Simulation summary

rutile stannic oxide in P4_2/mnm, No. 136, tin-site niobium next to tin-site zinc (Nb_Sn–Zn_Sn), charge 0, spin 1/2, about Cs symmetry, nucleus: Sn with 6 O at 2.05 to 2.07 Å, 4.8 Å from the atom with the most spin, mean of 2 alike by HSE06 (remark: the isotropic part lacks core polarization) → A(¹¹⁹Sn) principal value (smallest in magnitude) 10.7 MHz, A(¹¹⁹Sn) principal value (middle in magnitude) 13.1 MHz, largest-magnitude principal value of the ¹¹⁹Sn hyperfine tensor 13.2 MHz